Ta at the Zr position in monoclinic O₂Zr (charge 0, spin 1/2, about C1 symmetry, nucleus: Zr with 7 O at 2.06 to 2.27 Å, 3.47 Å from the atom with the most spin) was studied in r²SCAN on HSE06 geometries (remark: not checked against measurements), where its quadrupolar coupling constant of ⁹¹Zr equals -24.0 MHz.
Within DFT-HSE06, Sr at the Hf position next to La at the Zr position in ordered Hf₀.₅Zr₀.₅O₂ [Pc, No. 7] (polar orthorhombic phase, Hf and Zr in alternate (001) planes, charge 0, spin 1/2, about C1 symmetry, nucleus: Zr with 7 O at 2.11 to 2.19 Å, 2.14 Å from the atom with the most spin) (remark: the defect's images may have set the spin's place) is found to have a quadrupolar coupling constant of ⁹¹Zr of 10.0 MHz, an EFG asymmetry parameter η of 0.55, a net spin within the atom's Voronoi cell of -0.007 electrons, a net s-electron spin within the atom's projector augmented-wave sphere of -0.002 electrons, a net p-electron spin within the atom's projector augmented-wave sphere of -0.001 electrons and a d-orbital spin population in the atom's PAW sphere of -0.005 electrons.